K2H2Se (C2/c, monoclinic) / r2SCAN meta-GGA / b-axis electron effective mass: 0.85 m0 / effective electron mass at 16° to the ab-plane normal: 0.97 m0 / electron effective mass at 16° from the a axis: 1.7 m0
Rb3AlBi2 (Ibam, orthorhombic) / r2SCAN+rVV10 / electron effective mass along a: 0.098 m0 / electron effective mass me* along the c direction: 0.12 m0 / b-axis electron effective mass: 0.13 m0
BaCa(O2)2 (P-1, triclinic) / r2SCAN meta-GGA / electron effective mass along a direction 17° from [110]: 0.33 m0 / electron effective mass along a direction 6° from [1−11]: 1.0 m0 / electron effective mass along a direction 20° from [1−1−1]: 2.5 m0
CaYb2O4 (Pnma, orthorhombic) / r2SCAN meta-GGA / b-axis electron effective mass: 11 m0